Calculated properties

hexagonal wurtzite GaN, (0001) film, in-plane biaxial strain +2%, best (lowest) unconstrained path found for reversing P in 48 f.u. / HSE06 on r2SCAN+rVV10 geometries (remark: not checked against measurements) / switching barrier 108.0 meV per formula unit
adsorbed Si2H6 on Mo(110) with preadsorbed N(CH3)2 at 4.5 per nm², simulation cell of 1.12 nm² in the surface plane / RPBE//rev-vdW-DF2 (remark: the same calculation in rev-vdW-DF2 missed its lab check on clean surfaces; it may split as it lands) / adsorption energy (negative if bound) 0.23 eV
a-InGaZnO (In:Ga:Zn = 5:1:6), O atom (neighbours Zn at 1.99 Å (which has 4 O), Zn at 2.05 Å (4 O), In at 2.12 Å (5 O), In at 2.20 Å (6 O)), defect-free, melt-quenched sample 1 / r2SCAN meta-GGA (remark: not checked against measurements; a learned potential made the glass) / initial-state O 1s binding-energy shift (relative to its element's mean in the defect-free film) 0.23 eV
A15 V3As (Pm-3n), after r2SCAN structural relaxation / r2SCAN meta-GGA / mean Fermi velocity 2.67 ×10⁵ m/s
α-quartz SiO2 (P3221), Sn on Si's site, charge -1, spin 1/2, about C1 symmetry, nucleus: O with 2 Si at 1.61 to 1.62 Å, 3.33 Å from the atom with the most spin / HSE06 hybrid DFT (remark: a lower, rearranged state exists) / principal ¹⁷O hyperfine value (smallest in size) -18.2 MHz / principal ¹⁷O hyperfine value (middle in size) -18.2 MHz / principal ¹⁷O hyperfine value (largest in size) -23.7 MHz / core-polarization part of the isotropic ¹⁷O hyperfine coupling 0.97 MHz
one Mg atom on a free-standing trigonal-prismatic (1H) WSe2 monolayer missing one Se atom from its upper face / HSE06+rVV10 on r2SCAN+rVV10 geometries (remark: not checked against measurements; the top is a crossing of two electronic states) / barrier to pass through the sheet from where it lands (from above) 4.55 eV / barrier to pass through the sheet from where it lands (from below) 3.22 eV
gaseous BH3(NCMe)⁺, doublet, cation of: (acetonitrile)trihydridoboron / ωB97X-D3(BJ) / largest H-B-N angle 122 degrees
a-InGaZnO (In:Ga:Zn = 4:2:3), O atom (bonded to 1 Ga and 2 Zn; 2.81 Å from the defect) at interstitial H (charge -1; as a hydroxyl; nearest metals In at 2.6 Å, In at 2.7 Å, In at 2.8 Å, In at 2.8 Å and Zn at 3.1 Å) / r2SCAN meta-GGA (remark: such values missed their lab check; a learned potential made the glass; it may ionize in a larger cell; metals trap two of the electrons, and in HSE06 such forms are almost never as stable as charge +1; includes a lasting rearrangement of the glass) / quadrupole coupling C_Q of ¹⁷O 4.53 MHz / field-gradient asymmetry η 0.80
a shorted capacitor of wurtzite ZnO (0001) between Au(111) electrodes, 8 cation planes thick, fcc Au strained to fit the film, abrupt single-domain model / r2SCAN+rVV10 (remark: not checked against measurements; an electrode reconstructed; carriers spilled into the film in r2SCAN+rVV10, so barriers and fields reflect a pinned band edge, not the interface) / out-of-plane polarization in the film's middle as a share of the bulk's 98 %
the reaction Co(Cp)* → Co* + (Cp)* on Al/Co-terminated CoAl(110) / rev-vdW-DF2 (remark: a much lower path may exist; DFT didn't follow the whole path) / Co-C distance in the transition state (breaking bond) 2.05 Å / magnitude of the transition state's imaginary frequency (rigid slab) 36 cm-1 / net Bader charge on the adsorbate in the transition state -0.85 e / zero-point correction to the forward barrier -0.10 eV
the reaction Si2H6* → 2 SiH3* on Rh(111) precovered with 6.0 Cl per nm², 1.01 nm² cell / harmonic transition-state theory on RPBE//rev-vdW-DF2 (remark: it may split as it lands; the path may rise further; only an estimate, as no saddle converged; further bonds break past the saddle; the reactant is unbound in this method, so this means little) / log10 of the forward rate constant in s⁻¹ (200 °C) 12.1 / log10 of the forward rate constant in s⁻¹ (300 °C) 12.1 / log10 of the forward rate constant in s⁻¹ (400 °C) 12.1
gas-phase dissociation SnCl3(NEt2)⁻ → SnCl3 + NEt2⁻ / ωB97M-V//ωB97X-D3(BJ) (remark: not checked against measurements) / dissociation energy at 0 K 3.76 eV
Σ77 (8-23)[11-2] symmetric tilt grain boundary in diamond-cubic Si / r2SCAN meta-GGA (remark: not checked against measurements) / work of separation 2.30 J/m²
free pair of neutral potassium and bromine atoms, lowest electronic state found, relative to the separated-atom limit / scalar-relativistic CCSD(T) (remark: not checked against measurements) / interaction energy (0.9 Å apart) 192.7 eV / interaction energy (1 Å apart) 129.6 eV / interaction energy (1.1 Å apart) 86.94 eV / interaction energy (1.2 Å apart) 58.79 eV / interaction energy (1.3 Å apart) 40.99 eV / interaction energy (1.4 Å apart) 29.65 eV
a-InGaZnO (In:Ga:Zn = 2:2:1), In atom (bonded to 5 O; to 6 O without the defect; 2.55 Å from the defect) at interstitial H (charge -1; as a hydroxyl; nearest metals Ga at 2.4 Å, In at 2.6 Å, In at 2.6 Å, In at 2.6 Å and In at 2.9 Å) / HSE06 on r2SCAN geometries (remark: such values missed their lab check, which had only other elements; a learned potential made the glass; it may ionize in a larger cell; metals trap two of the electrons, and in HSE06 such forms are almost never as stable as charge +1) / quadrupole coupling C_Q of ¹¹⁵In 148 MHz
the reaction CH2CH* → C2H2* + H* on W(110) / rev-vdW-DF2 (remark: this method missed its lab check) / activation barrier from the adsorbed reactant 0.09 eV